At the PBEsol, fully quasi-harmonic level, rock-salt zirconium monoarsenide shows a mean linear thermal expansion coefficient at 300 K (full QHA, PBEsol) of 10.9 ×10⁻⁶ K⁻¹.